[ωB97M-V/SMD//B3LYP-D4] second transition state in the aqueous cleavage of the Si-N bond of Si(NHSiH3)(OSiH3)(OH)-NHSiH3 (a cluster model of silicon oxynitride) by water (helped by H3PO4), 3 further explicit waters, etchant at 1 mol/L, associative path; at this point: H transfer: Si-N WBO (bond to leaving group) = 0.37, IAO charge on the central Si atom = 1.80 e, intrinsic atomic orbital (IAO) charge of the departing nitrogen = -0.93 e
[LAK ΔSCF on r2SCAN geometries] amorphous InGaZnO4 (cooled at 270 K/ps), In atom (with a share of the trapped electrons; neighbours O at 2.11, 2.20 and 2.20 Å; nearest metal Zn at 2.87 Å; 3.75 Å from the defect) at an O vacancy holding one H (charge -1; as H on metal; the missing O was bonded to 1 In and 2 Ga; nearest metals Ga at 1.7 Å, Ga at 1.8 Å, In at 2.5 Å, Ga at 3.4 Å and Zn at 3.4 Å) (remark: not checked against measurements; a learned potential made the glass; metals trap two of the electrons, and in HSE06 such forms are almost never as stable as charge +1; includes a lasting rearrangement of the glass; without the cell's charged background, about 0.2 eV higher per unit of positive charge): In 3d core-level binding energy shift relative to the In average in the defect-free film = -0.07 eV
[HSE06-D3(BJ)//r2SCAN+rVV10 with a ωB97M-V cluster correction] (2×1) Si(100) with one fluorine atom chemisorbed on each atom of the surface dimers, etch step (*Si)2(*SiF)Si• + NF3(g) → (*Si)2(*SiF)SiF + NF2(g) (the dangling bond taking F from NF3), 1.18 nm² cell (remark: not checked against measurements): adsorption energy ΔE_ads of the unreacted species (more negative = more strongly bound) = -0.13 eV, E_rxn (non-interacting products minus non-interacting reactants) = -3.22 eV, E(adsorbed products) − E(separated reactants) = -3.32 eV, energy required to desorb the volatile reaction product = 0.11 eV
[r2SCAN+rVV10] a-Si3N4 slab terminated by NH2 (4.3 nm⁻²) and NH (4.3 nm⁻²), reaction [C2H3O2]* + MoOF4 → F* + [C2H3O2]MoOF3 at a full inhibitor layer of acetic acid (bound by AcOH + NH2* → C2H3O2* + NH3; 4.3 per nm²), 1.16 nm² cell (remark: not checked against measurements; its edge-sharing tetrahedra may be unusually reactive; its electronic state is in doubt; one patch of a glass that a learned potential made; the by-product is still bonded; the slab has a lower form): energy of reaction for forming the intermediate from isolated reactants (by-product not yet released) = 0.54 eV
[HSE06 on r2SCAN geometries] amorphous indium gallium zinc oxide with an atomic ratio of In:Ga:Zn = 3:2:1, O atom (bonded to 1 In and 2 Ga at 1.83 to 2.08 Å), defect-free, quenched sample 2 (remark: such values missed their lab check; a learned potential made the glass): ¹⁷O quadrupole coupling C_Q (eQV_zz/h) = 5.16 MHz
[optB88-vdW//rev-vdW-DF2] the reaction CH3OH* + O* → CH3O* + OH* on Mo(110) (remark: the same calculation in rev-vdW-DF2 missed its lab check; a lower minimum lies just before the saddle): activation energy E_a (reference: reactants adsorbed separately) = 0.19 eV
[r²SCAN] additional sodium atom in an amorphous SiBCN matrix containing 8% hydrogen, charge +1, mean over cells (remark: the glass is a bond-switching model): Bader net charge q_B of Na at the top of the migration barrier = 0.92 e, net spin moment at the transition state of migration = 0 μB, distance from Na to its nearest atom at the transition state of migration = 2.45 angstrom, host strain energy at the saddle point of the hop = -0.18 eV
[HSEsol] bixbyite In2O3 [Ia-3], F on O's site next to Mg on In's site, in its lowest form at each charge (remark: not checked against measurements): (0/1+) CTL above the VBM = 0.26 eV, pressure dependence of the (+1/0) level above E_V, d(E_T − E_V)/dP = -8 meV/GPa, d(E_C − E_T)/dp, +1/0 level = 43 meV/GPa
[ωB97M-V/SMD//B3LYP-D4] attack of H2SO4(aq) that breaks the Si–N bond of Si(OH)3-N(SiH3)2 (a cluster representing silicon nitride), 3 further explicit waters, etchant at 1 mol/L, its parts already together, associative path (remark: this method missed its lab check; ωB97M-V's Si-N barriers are far below those from measured etch rates): ΔG‡ component at 25 °C from the electronic energy in vacuum = -136.1 kJ mol⁻¹, solvation contribution to the Gibbs free energy of activation (implicit solvent, 25 °C) = 107.1 kJ mol⁻¹, zero-point energy contribution to the Gibbs free energy of activation at 25 °C = 11.3 kJ mol⁻¹, thermal enthalpy term in the activation free energy at 25 °C = -1.0 kJ mol⁻¹, entropy term (-TΔS) of the free energy barrier at 25 °C = 60.4 kJ mol⁻¹
[HSE06-D3//r2SCAN+rVV10] tetramethylethylenediamine adsorbed on α-cristobalite SiO2(101) with 4.9 single silanols per nm², coverage 0.61 per nm², intact (remark: the same calculation in r2SCAN+rVV10 missed its lab check): E_ad (negative values indicate attraction to the surface) = -1.42 eV
[HSE06 on r2SCAN geometries] amorphous indium gallium zinc oxide with an atomic ratio of In:Ga:Zn = 1:3:2, O atom (neighbours Zn at 1.90 Å (which has 4 O), Zn at 1.90 Å (5 O), Zn at 1.98 Å (4 O), Ga at 2.26 Å (5 O); 3.98 Å from the defect) with the most spin in its sphere at interstitial H (charge 0; as H on metal; nearest metals Zn at 1.6 Å, In at 2.2 Å, Ga at 2.5 Å, Ga at 3.1 Å and Ga at 3.2 Å) (remark: a learned potential made the glass; the structure isn't a minimum in HSE06; this form is never the stable one in HSE06): s-orbital spin population in the atom's PAW sphere = 0.004 electrons, p-projected spin density integrated over the atomic PAW sphere = 0.207 electrons
[transition-state theory on optB88-vdW//r2SCAN+rVV10] bare Ru(0001), reaction Ru(EtCp)2 → C14H17Ru* + H* (by C-H scission; Ru(EtCp)2 = bis(ethylcyclopentadienyl)ruthenium) at a full inhibitor layer of pentanenitrile (bound by BuCN → C5H8N* + ½ H2; 2.5 per nm²), 1.57 nm² cell, gas at 10 Pa (remark: not checked against measurements; an unconfirmed saddle; with estimated vibrations): Arrhenius activation energy E_a with the adsorbed state as initial state, T = 250 °C = 0.75 eV, log k (base 10, k in s⁻¹) for the surface reaction from the adsorbed state at 250 °C = 5.6, log10(k_−1/s⁻¹) for the reverse step at 250 °C = 10.3, log10 of the fraction of impinging molecules that react at 250 °C = -3.5
[GGA-PBEsol] orthorhombic tungsten aluminum boride [Cmcm] (remark: not checked against measurements): λ = 0.256, transport electron-phonon coupling constant λ_tr along a = 0.251, transport electron-phonon coupling constant λ_tr along b = 0.272, λ_tr,c = 0.247, ω_log = 23.8 meV
[r2SCAN-D4/SMD//B3LYP-D4 with 12 explicit outer waters] the aqueous equilibrium [Mg(H2PO4)(H2O)5]⁺ ⇌ [Mg(HPO4)(H2O)5] + H⁺, ligand, in any protonation state: phosphate (remark: the same calculation in ωB97M-V/SMD missed its lab check; the method's mean absolute error on like measurements is 2.6 log units): ionisation constant pKa at 25 °C = 2.1
[GGA-PBEsol] polar orthorhombic (Pca21) ZrO2 with Y on 3.12% of the cation sites and Nb on 3.12% of the cation sites, stress-free, one quasi-random Zr30YNbO64 cell, uniform polarization reversal through the tetragonal structure (remark: not checked against measurements): energy barrier to polarisation reversal, ΔE_b = 37.1 meV per formula unit, energy of the polarization-reversed state with respect to the starting state, for a fixed dopant arrangement = -1.7 meV per formula unit, ½ΔP on switching, c-axis component = 54.1 μC cm⁻²
[ωB97X-D3(BJ)] gaseous TiCl(NMe2)⁺, doublet, cation of: chloro(dimethylamido)titanium: ZPE correction = 2.279 eV
[LAK ΔSCF on r2SCAN geometries] amorphous indium gallium zinc oxide with an atomic ratio of In:Ga:Zn = 2:3:1, O atom (of those within 4 Å) whose 1s level changes most at interstitial H (charge -1) (remark: not checked against measurements; a learned potential made the glass; some sites include a lasting rearrangement of the glass; most sites probably have a lower form): 1σ scatter in ΔE_B(O 1s) over 8 sites = 0.46 eV
[HSE] w-GaN:Yb with Yb at 33.3% of cation sites, stress-free, one quasi-random Ga32Yb16N48 cell, single domain (remark: not checked against measurements): e33 = 1.79 C m⁻², e31 = -0.59 C m⁻², e15 = -0.29 C m⁻², effective e31 of a clamped film = -1.54 C m⁻²
[r2SCAN with HSE06 band edges] ZrO2 [Pca21], As on Zr's site, with the pure elements as reservoirs (remark: not checked against measurements): defect formation energy with E_F halfway between the VBM and CBM = 8.33 eV, most stable charge state with the Fermi level at midgap = -1 e
[GGA-PBEsol] Sc-substituted wurtzite AlN (25% of all cation sites) with substitution limited to every second c-plane cation layer, stress-free, Al36Sc12N48 cell, lowest unconstrained path found for polarization reversal in 48 formula units (remark: not checked against measurements): energy barrier to polarisation reversal, ΔE_b = 72.8 meV per formula unit
[GGA-PBEsol] Ta3Be2 [P4/mbm] (remark: not checked against measurements): squared Drude plasma frequency (ħω_p)² along a = 16.5 eV², squared Drude plasma frequency (ħω_p)² along c = 30.6 eV²
[DD-r2SCAN] beta-gallia, v_O–H_i, on the O site with 3 Ga neighbours at a mean 1.91 Å, net spin 1 μB at charge +2 and 0 μB at charge +1, in a metastable form at charge +1 (remark: one charge is never the lowest (negative U); the pair isn't bound at some charges; such values missed their lab check): vertical emission energy for radiative capture of an electron by the defect in charge state +2 = 1.22 eV, vertical defect-to-conduction-band transition energy, initial charge +1 = 3.92 eV
[r2SCAN+rVV10] amorphous HfO2 with 6.7 OH per 100 Å² of surface, reaction O-H* + Ru(tmm)(CO)3 → O-Ru(CO)3(tmm·H)* (Ru(tmm)(CO)3 = tricarbonyl(trimethylenemethane)ruthenium) at a full inhibitor layer of ethanol (bound by EtOH + OH* → C2H5O* + H2O; 5.9 per nm²), less one molecule per cell,, 1.19 nm² cell (remark: not checked against measurements; from a constrained structure, not a true saddle; one patch of a glass that a learned potential made): E_TS relative to the separated reactants = 1.66 eV, barrier height measured from the adsorbed state = 2.33 eV, ΔE_TS, inhibited minus uninhibited surface, each at its best site = 1.37 eV
[transition-state theory on optB88-vdW//r2SCAN+rVV10] clean W(110) surface, (cyclopentadienyl)tris(dimethylamido)hafnium adsorbed on a full inhibitor layer of butanethiol (bound by BuSH → C4H9* + S* + ½ H2; 2.7 per nm²), less one molecule per cell,, 1.48 nm² cell (remark: not checked against measurements; with estimated vibrations): Arrhenius E_des for intact molecular desorption at 250 °C = 1.36 eV, log10 of the first-order rate constant for molecular desorption in s⁻¹ at 150 °C = 7.8, log10 of the first-order rate constant for molecular desorption in s⁻¹ at 250 °C = 10.9, log10 of the first-order rate constant for molecular desorption in s⁻¹ at 350 °C = 13.0
[GGA-PBEsol] O-substituted N site in an a-HfO2 layer stack contacted by TiN(001) electrodes, 4.2 Å inside the electrode from interface 1, at a site bonded to 6 Ti, 8.6×10¹³ per cm² (remark: one site in one model; only its sign was checked against measurements): Δφ_bn (positive if EWF rises) = 0.00 eV
[rev-vdW-DF2] decomposition of chemisorbed or physisorbed Ti(NH2)Br2 to surface-bound Ti(NH2)Br and Br on N/Ti-terminated TiN(100) (remark: this method missed its lab check): reaction barrier measured from the adsorbed reactant = 0.70 eV
[r2SCAN+rVV10] free-standing rock-salt (Fm-3m) MgO(210) slab with 26 cation layers, bare (remark: not checked against measurements): average Bader charge per cation in cation layer 13 from each surface, both sides averaged = 1.67 e
[HSE06 on r2SCAN geometries] amorphous indium gallium zinc oxide with an atomic ratio of In:Ga:Zn = 5:1:6, Zn atom (bonded to 5 O; 3.00 Å from the defect) at interstitial H (charge -1; as H on metal; nearest metals Zn at 1.6 Å, In at 2.0 Å, Zn at 3.0 Å, Ga at 3.1 Å and Zn at 3.2 Å) (remark: such values missed their lab check; a learned potential made the glass; usually not the lowest form at this charge): ⁶⁷Zn NMR quadrupolar coupling parameter C_Q = -12.8 MHz
[rev-vdW-DF2] solid Al(C7H11N2)(Me)2 (C7H11N2 has SMILES CN(C)Cc1ccc[n-]1), molecular crystal, space group P21/c, 4 formula units per primitive cell (remark: this method missed its lab check on differences between like compounds; this functional's sublimation energies depend on the pseudopotentials): energy of sublimation in the static-lattice approximation = 97.3 kJ mol⁻¹, enthalpy of sublimation at 298 K, estimated as the static sublimation energy minus 2RT = 92.3 kJ mol⁻¹, E(unrelaxed isolated molecule) − E(crystal per molecule) = 100.1 kJ mol⁻¹, ΔE_relax (isolated molecule, crystal geometry → optimized geometry) = -2.8 kJ mol⁻¹
[rev-vdW-DF2//r2SCAN+rVV10] adsorbed NO on the Si0.5Ge0.5(100)-2×1 surface with singly H-terminated dimers (one H per dimer atom), coverage 0.82 per nm², reacted: its N on 1 Ge and 1 Si, inserted into a surface bond, and in the surface 1 Ge-Si bond opened (remark: not checked against measurements; one random arrangement of the alloy; other products may be lower): adsorption energy of the reacted state relative to the gas-phase molecule (negative if exothermic) = -1.07 eV
[ωB97M(2)//PBE0-D3(BJ)] the gas-phase reaction Rh(allyl)(C2H4)2 + H2 → RhH(C2H4)2 + propene (remark: not checked against measurements; the saddle lies below the separated products; oxidative addition wasn't searched): single-step enthalpy barrier at 298 K from separated reactants = 43.3 kJ mol⁻¹
[transition-state theory on rev-vdW-DF2//r2SCAN+rVV10] amorphous Al2O3 with 7.2 OH per 100 Å² of surface, reaction [C6H4N3]* + MoCl5 → Cl* + [C6H4N3]MoCl4 at a full inhibitor layer of benzotriazole (bound by benzotriazole + OH* → C6H4N3* + H2O; 3.6 per nm²), 1.11 nm² cell, gas at 10 Pa (remark: not checked against measurements; from a constrained structure, not a true saddle; one patch of a glass that a learned potential made; the slab has a lower form; with estimated vibrations): log10 of the net rate per site in s⁻¹ at 250 °C, for this reaction in the absence of competing ones = -19.5, log10 of the net rate per site in s⁻¹ at 400 °C, for this reaction in the absence of competing ones = -15.7, log10 of the net rate per site in s⁻¹ at 550 °C, for this reaction in the absence of competing ones = -13.3